Calculated properties

| Formula | Symmetry | Case | Theory | Remark | Result |
|---|---|---|---|---|---|
| PbZrO3 | Amm2 | -0.8% biaxial strain in the (001) plane | DFT-PBEsol | - | hole mass (harmonic mean over directions) 0.565 m_e; energy relative to the unstrained cell 1.673 meV/atom; mean in-plane stress, positive in tension -2.128 GPa |
| I-AuBr | - | (001)-plane biaxial strain: +3% | PBE+D3(BJ) | - | hole mass (harmonic mean over directions) 0.466 m_e; energy relative to the unstrained cell 2.942 meV/atom; mean in-plane stress, positive in tension 0.579 GPa |
| Zr3GeO8 | Pmm2 | - | revPBE | doubtful | hole mass (harmonic mean over directions) 2.171 m_e |
| Sc2TaNbO8 | P2 | - | DFT-PBEsol | doubtful | hole mass (harmonic mean over directions) 2.696 m_e |
| CuBiBr2I2 | P2/m | external pressure of 3 GPa | r2SCAN+rVV10 | doubtful | hole mass (harmonic mean over directions) 0.857 m_e |
| sodium silver oxide (NaAgO) | I4/mmm | - | DFT-PBEsol | - | hole mass (harmonic mean over directions) 3.374 m_e |
| lead hafnium tin oxide (Pb2HfSnO6) | I4/m | - | DFT-PBE | - | hole mass (harmonic mean over directions) 1.015 m_e |
| Cs2SnICl5 | I4mm | - | DFT-PBE | - | hole mass (harmonic mean over directions) 1.271 m_e |
| strontium zirconium tin oxide (Sr2ZrSnO6) | P4/mmm | - | DFT-r2SCAN | doubtful | hole mass (harmonic mean over directions) 1.367 m_e |
| aluminum hydride (AlH3) | R-3c | +2% [0001] uniaxial strain | DFT-PBE | doubtful | hole mass (harmonic mean over directions) 2.448 m_e |
| SrCaSn2O6 | Fm-3m | - | AM05 | doubtful | hole mass (harmonic mean over directions) 1.013 m_e |
| Ca4NSbBr2 | I-4m2 | - | optB86b-vdW | doubtful | hole mass (harmonic mean over directions) 0.895 m_e |
| scandium copper selenide (ScCu3Se3) | R-3 | - | DFT-r2SCAN | - | hole mass (harmonic mean over directions) 0.337 m_e |
| erniggliite (Tl2As2SnS6) | - | (0001) in-plane biaxial strain of +2.4%, no out-of-plane cell relaxation | DFT-r2SCAN | doubtful | hole mass (harmonic mean over directions) 1.646 m_e |
| beryllium zinc sulfide (BeZnS2) | I-42d | - | DFT-PBE | - | hole mass (harmonic mean over directions) 0.459 m_e; shear modulus (Hill average) 46.78 GPa; Young's modulus (Hill average) 117.5 GPa; elastic constant C11 124.9 GPa; elastic constant C12 59.85 GPa |
| zinc tin oxide (Zn2Sn3O8) | C2/m | external pressure of 1.5 GPa | DFT-PBEsol | doubtful | hole mass (harmonic mean over directions) 2.442 m_e |
| berlinite AlPO4 | - | - | DFT-r2SCAN | doubtful | hole mass (harmonic mean over directions) 3.917 m_e |
| cadmium lead telluride (CdPbTe2) | P-4m2 | at the lattice parameters of CdHgTe2 | DFT-PBEsol | doubtful: the gap is so narrow that the bands may be inverted | hole mass (harmonic mean over directions) 0.366 m_e |
| cubic BaSnO3 | Pm-3m | +1% [001] uniaxial strain | GLLB-SC | doubtful | hole mass (harmonic mean over directions) 1.267 m_e |
| lithium aluminum sulfide (LiAlS2) | Pmmm | - | DFT-PBEsol | doubtful | hole mass (harmonic mean over directions) 0.616 m_e |
| Ca5OS4 | I4/mmm | - | DFT-PBEsol | - | hole mass (harmonic mean over directions) 0.524 m_e |
| ordered Hf0.25Zr0.5Ti0.25O2 | Amm2 | - | DFT-r2SCAN | doubtful | hole mass (harmonic mean over directions) 1.714 m_e |
| lithium niobium sulfide (LiNbS3) | R-3 | -1.5% [1-100] uniaxial strain | WC | - | hole mass (harmonic mean over directions) 0.707 m_e |
| ordered Al0.25Ga0.75N | P3m1 | -1.5% [11-20] uniaxial strain | DFT-PBE | - | hole mass (harmonic mean over directions) 0.526 m_e |
| ordered In0.25Ga0.25Al0.5N | Cm | (001)-plane biaxial strain: +2% | DFT-PBE | - | hole mass (harmonic mean over directions) 0.511 m_e; energy relative to the unstrained cell 8.952 meV/atom; mean in-plane stress, positive in tension 5.691 GPa |
| NaBiTiSnO6 | R3 | -3% uniaxial strain along [11-20], other dimensions held | DFT-PBEsol | doubtful | hole mass (harmonic mean over directions) 1.525 m_e |
| HfSn3O8 | C2/m | +2.4% biaxial strain in the (001) plane, other dimensions held | DFT-PBEsol | - | hole mass (harmonic mean over directions) 1.616 m_e; energy relative to the unstrained cell 18.87 meV/atom; mean in-plane stress, positive in tension 10.15 GPa |
| ordered MoS0.25Se1.25Te0.5 | P3m1 | (0001)-plane biaxial strain: -0.8% | PBE+D3(BJ) | - | hole mass (harmonic mean over directions) 1.105 m_e; energy relative to the unstrained cell 1.932 meV/atom; mean in-plane stress, positive in tension -1.733 GPa |
| Al3PAs2 | Imm2 | - | DFT (LDA) | - | hole mass (harmonic mean over directions) 0.274 m_e; shear modulus (Hill average) 44.92 GPa; Young's modulus (Hill average) 113.3 GPa; Poisson's ratio (Hill average) 0.261; Vickers hardness (empirical estimate) 6.782 GPa |
| cobalt indium oxide (Co3InO6) | R3 | - | DFT-PBEsol | - | hole mass (harmonic mean over directions) 3.877 m_e |
| MnGeO4 | Cmmm | (001) in-plane biaxial strain of +2%, no out-of-plane cell relaxation | DFT-PBE | doubtful: the gap is so narrow that the bands may be inverted | hole mass (harmonic mean over directions) 1.603 m_e |
| bismuth aluminum oxide (BiAl3O6) | Cm | - | DFT-PBE | doubtful | hole mass (harmonic mean over directions) 3.269 m_e |